DFT results

crystal & system & theory & remark & energy relative to the mean of the two neighbouring charge states (positive if this form is never stable) [eV] \\
\hline
amorphous phase of In-Ga-Zn-O with 2:1:2 cation stoichiometry & O vacancy with one H 3.3 Å away (charge 0; as H on metal; the missing O was bonded to 1 In, 1 Ga and 1 Zn; the metals nearest to the vacant site are In at 1.7 Å, Zn at 2.1 Å, In at 2.2 Å, Ga at 3.4 Å and In at 3.5 Å) & HSE06 hybrid DFT & not checked against measurements; a learned potential made the glass; a separate and much higher structure than the next lower charge's & 2.04 \\